First-principles data

- La2NiPdZn in Cm, monoclinic: HSE06 hybrid DFT volume 21.9 Å³/atom
- GdPdSb in P63mc: DFT (PBEsol) volume 22.1 Å³/atom
- Au3AgIn5 in I-4m2: PET-OMat-S (machine-learned potential) volume 24.1 Å³/atom
- SrPb5Te6 in P-31m, trigonal: DFT (PBEsol) volume 34.3 Å³/atom
- IrCu7 in Pmmm, orthorhombic: r2SCAN meta-GGA volume 11.9 Å³/atom
- Cs3TlCd2Ti2O8 in P-4: DFT (PBEsol) volume 19.3 Å³/atom
- Fe4Ir4Mn4Al3Ga in P-43m, cubic: HSE06 hybrid DFT (remark: doubtful) volume 14.0 Å³/atom
- In4AsPSb2 in I-4: PET-OMAD-S (machine-learned potential) volume 30.4 Å³/atom